DFT-r2SCAN gives tantalum trialuminide (I4/mmm) (D0₂₂ structure, compressive loading in the [001] direction, remaining stresses relaxed) a σ_true (compression positive) at compressive strain ε = 0.8% of 2.29 GPa, a σ_true (compression positive) at compressive strain ε = 2% of 5.85 GPa, a σ_true (compression positive) at compressive strain ε = 4% of 12.0 GPa, a σ_true (compression positive) at compressive strain ε = 6% of 18.3 GPa, a σ_true (compression positive) at compressive strain ε = 8% of 24.5 GPa and a σ_true (compression positive) at compressive strain ε = 10% of 30.2 GPa.